[DFT (r2SCAN)] CdZn2HgSe3Te (space group Cm): hole effective mass m_h* harmonically averaged over directions = 0.173 m_0, highest Γ-point phonon frequency of the simulation cell = 199.5 cm-1, CdZn3Se3Te–CdHg3Se3Te mixing energy (Cm endmembers as reference) = 1.028 meV atom⁻¹
[hybrid DFT (HSE06)] W2NiCoAs4 (space group No. 164), on the lattice of CoNiW2P4: calculated band-gap energy = 0.0 eV
[rVV10] PtSnS3Te (space group No. 156) (remark: without LO-TO splitting): highest-frequency Γ mode without LO–TO splitting = 304 cm-1
[PET-OMAD-S (machine-learned potential)] AuPdTi (space group No. 107), -1% biaxial strain in the (110) plane: strain energy E_s = 3.668 meV atom⁻¹, avg. in-plane stress (+ = tension) = -3.857 GPa